DFT results

With DFT-PBEsol, we obtain for orthorhombic CdZnSnO₄ [Pmma] (-1% [001] uniaxial strain) a strain energy of 0.508 meV atom⁻¹ and a longitudinal stress in uniaxial tension (+) or compression (−) of -1.139 GPa.
With MACE-MPA-0 (machine-learned potential), we obtain for Ag2SnS2Te [Cmc21] (+1.5% uniaxial strain along [100], other dimensions held) a strain energy of 1.105 meV atom⁻¹ and a longitudinal stress in uniaxial tension (+) or compression (−) of 0.848 GPa.